- trigonal Cd2BaP2 [P-3m1, #164]: LDA ΔE_f -0.6 eV/atom
- orthorhombic FeCaO2 [Cmmm, #65]: PBE (remark: not the ground state) largest on-site spin moment 3.467 μB
- monoclinic Bi7Br3 [C2/m, #12], under an applied pressure of 1 GPa: PBEsol mean atomic volume 32 Å^3/atom
- trigonal AlB3N3P [P3m1, #156], under an applied pressure of 0.5 GPa: PBE+D3(BJ) volume change -0.307 %
- orthorhombic AgNiY2Mg [Cmmm, #65]: PET-OMat-S (machine-learned potential) bulk modulus B_0 60 GPa
- NiCuIn4 [I422]: PBEsol (remark: doubtful: the k-mesh, or the interpolation on it, may be too coarse) DOS within ~0.2 eV of E_F 0.474 states/eV per atom
- rhombohedral ZnPbSSe [R3m, #160]: PET-MAD-S 1.6 (machine-learned potential) lowest zone-center optical phonon frequency (negative if imaginary) 31.60 cm-1
- orthorhombic SnTiSrBaO6 [Pmmm, #47]: HSE06 theoretical energy band gap 4.2 eV